Simulation summary

| Formula | Space group | Case | Functional | Remark | Result | measured |
|---|---|---|---|---|---|---|
| RhSeSO8 | Cm, no. 8 | - | rev-vdW-DF2 | - | volume per atom 13.7 Å^3/atom | - |
| W2Ru7Co | P3m1, no. 156 | +6.75% shear strain between [1-100] and [0001] | PBEsol | - | density of states within about 0.2 eV of the Fermi energy 0.915 states/eV per atom; spin polarization near EF -3.01 %; largest atomic spin magnetic moment 0.538 μ_B; elastic strain energy 29.05 meV/atom; shear stress τ 9.769 GPa | - |
| Cr2Ir2Co2GaSi | P-4m2, no. 115 | - | PBEsol | without LO-TO splitting | highest Γ-point phonon frequency 345 cm-1 | - |
| LaAuSe2 | Pnnm, no. 58 | - | vdW-DF | - | volume per atom 30.4 Å^3/atom | - |
| Ba3SrGe2O8 | Amm2 | +3% shear strain between [100] and [010] | mBJ | doubtful | hole effective mass (harmonic mean over directions) 2.177 m0 | - |
| GeO2 | I4_1/amd, no. 141 | - | r²SCAN+SOC | - | electron band mass 0.28 m0 | - |
| W2Mo2SeTe7 | P3m1, no. 156 | +1% uniaxial strain along [1-100] | evGW0@PBEsol | - | calculated E_gap 0.90 eV | - |
| CdBe2S2Se | R3m, no. 160 | - | PBEsol | - | E_f -0.71 eV atom⁻¹ | - |
| SrPtPb | P2_13, no. 198 | +3% biaxial strain in the (001) plane | r²SCAN | - | density of states within about 0.4 eV of the Fermi energy 0.473 states/eV per atom; elastic strain energy 10.62 meV/atom; average of the two in-plane principal stresses (tension taken as positive) 1.847 GPa | - |
| Pb3O4 | Pbam, no. 55 | - | MACE-MPA-0 (machine-learned potential) | - | E_f -1.17 eV atom⁻¹ | Pb3O4 (P42/mbc): formation enthalpy -1.0818 eV/atom |
| HgClI | P21/m | - | r²SCAN50 | - | calculated E_gap 5.18 eV | - |
| C18Br6 | Fdd2, no. 43 | - | r²SCAN+D3(BJ) | without LO-TO splitting | highest Γ-point phonon frequency 2216 cm-1 | - |